Calculated properties

According to GGA-PBEsol, Sc2TaC2 (scandium tantalum carbide) (No. 15) has a formation energy of -0.66 eV/atom.
At the GGA-PBEsol level, the (11-20) surface plane of Pd2TeSe6 (No. 162) (13.4 Å thick film) shows a density of states within about 0.2 eV of the Fermi level of 0.268 states/eV per atom.
According to HSE, a (110)-oriented film of Fe4Ge (iron germanide) (roughly 9 Å in thickness, outermost Fe sites occupied by Co) has a calculated band gap of 0.00 eV.
According to PET-OMAD-S (machine-learned potential), intermetallic TiNb7 (No. 139) has a bulk modulus of 140 GPa.